DFT results

Task: estimate the PBEsol result for GaB2As3 in P3m1.
Answer: volume per atom 16 Å3/atom